Calculated properties

ordered Hf0.375Ti0.625N (P4mm, No. 99)
functional: PBE
E_f: -1.73 eV/atom

Pd6FeMn (P4/mmm, No. 123), lattice fixed to that of MnFeNi6
functional: PBE
density of states within about 0.2 eV of the Fermi energy: 0.694 states/eV per atom
spin polarization near the Fermi level: -5.44 %
max. atomic spin moment ms: 3.427 μB

LaPt2GeGa (Pmm2, No. 25), lattice fixed to that of LaPt2GeSi
functional: MS2
theoretical energy band gap: 0.00 eV

ordered GaP0.625As0.375 (Pm, No. 6), under biaxial strain of +1.5% in the (100) plane, other dimensions fixed
functional: revPBE
strain-induced change in total energy: 5.111 meV atom⁻¹
half-trace of the in-plane stress tensor (compression negative): 2.376 GPa

Sn2ZnMgO6 (Pm, No. 6), ε_[010] = +1%, uniaxial
functional: vdW-DF
electron effective mass m*: 0.18 m0

ScBi2FeO6 (R3), +0.75% uniaxial strain along [0001]
functional: HSEsol
remark: not the ground state
net magnetic moment μ: 0.50 μB per atom

MgO (magnesium oxide) (Fm-3m, No. 225)
functional: GLLB-SC
electron effective mass m*: 0.41 m0

PdPtNi2 (Pmmm, No. 47)
functional: EAM (force field)
bulk elastic modulus: 197 GPa